Computed values

CdTe (cadmium(II) telluride) (F-43m), in shear on (111) along [-1-12], other stresses relaxed
functional: DFT (r2SCAN)
strain along the plane normal under 21% shear: 0.8 %
strain along the plane normal under 24.5% shear: 1.2 %

RuO2 (P42/mnm), rutile-type structure, in shear on (010) along [001], other stresses relaxed
functional: DFT (r2SCAN)
remark: run without spin, though a magnetic state lies lower at the highest stress; past the peak, where the crystal may have given way; past the first instability in r2SCAN
strain along the plane normal under 27.6% shear: 5.7 %

PtAl2 (platinum dialuminide) (Fm-3m), fluorite-type structure, in biaxial tension in (111), equal strains in the plane, free along its normal
functional: DFT (r2SCAN)
remark: past the first instability in r2SCAN
through-thickness strain at 8% equibiaxial strain: -6.7 %
through-thickness strain at 10% equibiaxial strain: -7.9 %
through-thickness strain at 12% equibiaxial strain: -9.0 %
through-thickness strain at 14% equibiaxial strain: -10.0 %
through-thickness strain at 16% equibiaxial strain: -10.8 %
through-thickness strain at 18% equibiaxial strain: -11.7 %

Ag3Sn (Pmmn), D0a structure, axes b < c < a, in shear on (001) along [010], other stresses relaxed
functional: DFT (r2SCAN)
strain along the plane normal under 13.1% shear: -1.0 %
strain along the plane normal under 14% shear: -1.5 %

PtSi (platinum monosilicide) (Pnma), MnP-type structure, axes b < a < c, in shear on (010) along [001], other stresses relaxed
functional: DFT (r2SCAN)
remark: in r2SCAN the structure is unstable, or nearly so, even before it's strained
strain along the plane normal under 1.4% shear: 0.0 %
strain along the plane normal under 3.5% shear: 0.2 %
strain along the plane normal under 7% shear: 0.9 %
strain along the plane normal under 10.5% shear: 2.1 %
strain along the plane normal under 14% shear: 3.9 %
strain along the plane normal under 17.5% shear: 6.0 %

TiB2 (titanium diboride) (P6/mmm), AlB2-type structure, in shear on (0001) along [2-1-10], other stresses relaxed
functional: DFT (r2SCAN)
strain along the plane normal under 21% shear: 5.0 %
strain along the plane normal under 24.5% shear: 6.6 %
strain along the plane normal under 28% shear: 8.3 %
strain along the plane normal under 31.5% shear: 10.2 %
strain along the plane normal under 35% shear: 12.0 %
strain along the plane normal under 38.5% shear: 13.7 %

In (indium metal) (I4/mmm), body-centred tetragonal structure, in shear on (011) along [1-11], other stresses relaxed
functional: DFT (r2SCAN)
remark: in r2SCAN the structure is unstable, or nearly so, even before it's strained
strain along the plane normal under 1.4% shear: 0.2 %
strain along the plane normal under 3.5% shear: 0.9 %
strain along the plane normal under 5.2% shear: 1.5 %
strain along the plane normal under 6.1% shear: 1.9 %
strain along the plane normal under 7% shear: 2.1 %
strain along the plane normal under 7.4% shear: 2.4 %

WC (tungsten monocarbide) (P-6m2), WC-type structure, in biaxial tension in (0001), equal strains in the plane, free along its normal
functional: DFT (r2SCAN)
through-thickness strain at 12% equibiaxial strain: -3.3 %
through-thickness strain at 14% equibiaxial strain: -3.7 %

Si3N4 (trisilicon tetranitride) (P31c), α-Si3N4-type structure, in shear on (11-20) along [0001], other stresses relaxed
functional: DFT (r2SCAN)
remark: the indices depend on the axes' setting, which may be turned 180° about c from the usual one
strain along the plane normal under 1.4% shear: -0.1 %
strain along the plane normal under 3.5% shear: -0.2 %
strain along the plane normal under 7% shear: -0.3 %
strain along the plane normal under 10.5% shear: -0.4 %
strain along the plane normal under 14% shear: -0.4 %
strain along the plane normal under 17.5% shear: -0.3 %

NbN (Fm-3m), in shear on (001) along [100], other stresses relaxed
functional: DFT (r2SCAN)
remark: in r2SCAN the structure is unstable, or nearly so, even before it's strained
strain along the plane normal under 11.4% shear: 0.1 %
strain along the plane normal under 11.8% shear: 0.1 %
strain along the plane normal under 12.2% shear: 0.1 %
strain along the plane normal under 14% shear: 0.1 %